First-principles data

r2SCAN predicts that La$_4$MgCo in F$\bar{4}$3m has a wavelength (dip in reflectance) of 440 nm and a reflectance (dip in reflectance) of 57 %. r2SCAN+rVV10 gives Sn3Sb8 in R-3m (remark: metallic, and in good metals electrons carry most of the heat) a bulk over shear modulus of 1.50, a longitudinal sound speed of 3.41 km/s, a transverse sound speed of 2.02 km/s, a mean sound speed of 2.24 km/s, a Debye temperature of 216 K and a minimum lattice thermal conductivity of 0.43 W/(m K). HSE06 gives Sr$_3$Sm$_2$UN$_6$ in C2/m (remark: 4f levels left out) a calculated band gap of 2.15 eV. r2SCAN gives V$_5$Ru$_4$Rh in P4/mmm a states at the Fermi level of 0.96 per eV per atom. r2SCAN gives CdZrF$_6$ in Fm$\bar{3}$m a mean Bader basin volume (Cd) of 14.5 Å³, a mean Bader basin volume (Zr) of 9.9 Å³ and a mean Bader basin volume (F) of 17.2 Å³. r2SCAN gives LiBaGdO$_3$ in Cmcm a mean electron effective mass of 0.61 electron masses. r2SCAN gives Pd$_4$PtAu$_4$ in I4/mmm a states at the Fermi level of 0.54 per eV per atom. r2SCAN gives Ni$_7$As$_2$Te in I4/mmm a formation energy of -0.11 eV per atom.